First-principles data

the CaZn2As2 (0001) [P-3m1]/DyCl3 (001) [Cmcm] interface was studied in r2SCAN+rVV10 with HSE06 band edges (remark: 4f levels left out), where its valence offset (film less substrate) equals 4.43 eV and its conduction offset (film less substrate) equals 0.864 eV.